DFT results

Ca<sub>4</sub>FeNi<sub>2</sub>C<sub>5</sub> [#12], (001) biaxial strain, ε = +1.5%
functional: PBEsol
remark: not the ground state
volume: 15 Å³ per atom

LaZr [#221]
functional: PET-MAD-S 1.6 (machine-learned potential)
volume: 28 Å³ per atom

Sc<sub>2</sub>Cr<sub>2</sub>CSi<sub>2</sub> [#12]
functional: PBEsol
density of states within about 0.2 eV of the Fermi level: 0.384 states/eV per atom

Hf8Ta [I4/mmm]
functional: PBEsol
volume: 21 Å³ per atom

V<sub>2</sub>Ir<sub>3</sub>Cd [#123]
functional: r2SCAN
density: 14.83 g/cm³
mean distance to the nearest neighbour: 2.615 Å
lattice constant a: 2.836 Å
lattice constant c: 11.01 Å
mean distance from the Cd site to its 12 nearest neighbours: 2.908 Å

Ru<sub>3</sub>Co<sub>2</sub>Rh<sub>3</sub> [#25]
functional: PBEsol
net magnetic moment: 0.3 μB per atom

TiVN<sub>2</sub> [#166], (0001) biaxial strain, ε = -0.75%
functional: PET-OMat-S (machine-learned potential)
energy relative to the unstrained cell: 1.584 meV/atom
mean in-plane stress, positive in tension: -3.643 GPa

Co<sub>6</sub>NiTa<sub>2</sub>Sn<sub>2</sub> [#156]
functional: MACE-MPA-0 (machine-learned potential)
bulk modulus: 183 GPa

CrMoPt<sub>6</sub> [#187]
functional: r2SCAN
spin polarisation near the Fermi level: 22.68 %
shear modulus (Hill average): 85.84 GPa
Young's modulus (Hill average): 231.9 GPa
elastic constant C11: 413.1 GPa
elastic constant C12: 185.5 GPa
elastic constant C13: 188.8 GPa

ZrGeSi<sub>4</sub>N<sub>8</sub> [#82]
functional: HSE06
density: 4.316 g/cm³
mean distance to the nearest neighbour: 1.761 Å
lattice constant a: 6.731 Å
lattice constant c: 6.595 Å
mean distance from the Zr site to its 4 nearest neighbours: 2.010 Å

SnPtTe4 [C2/m]
functional: MS2
remark: doubtful: it includes the strain energy of another functional's geometry
formation energy: -0.3 eV per atom

ZrMo<sub>5</sub> [#65]
functional: PET-OMat-S (machine-learned potential)
volume: 17 Å³ per atom